Calculated properties

With DFT-r2SCAN, we obtain for an additional Cl atom in a-TaC (in one cell, at the most stable site, with nearby atoms Ta 2.57, Ta 2.62, Ta 2.73, C 2.79, Ta 2.81, C 2.85, C 2.89, C 2.94, Ta 3.15 Å away) (remark: a most stable site has a host atom moved to another place, and a lower one may have been missed; a learned potential made the glass) a vibrational frequency of Cl in the fixed host (lowest of three modes) of 203 cm⁻¹, a vibrational frequency of Cl in the fixed host (middle of three modes) of 227 cm⁻¹ and a vibrational frequency of Cl in the fixed host (highest of three modes) of 265 cm⁻¹.